DFT results

the Σ29 (423)[11-2] symmetric tilt grain boundary in bcc Mo by r²SCAN (remark: this method missed its lab check) -> excess energy of the grain boundary per unit area 2.058 J/m^2, excess volume per area, ΔV/A 0.22 Å
(21-33) twin boundary in hafnium with the hexagonal close-packed structure by RPBE (remark: the same calculation in r2SCAN missed its lab check; may depend on the cell's size) -> excess energy of the grain boundary per unit area 0.814 J/m^2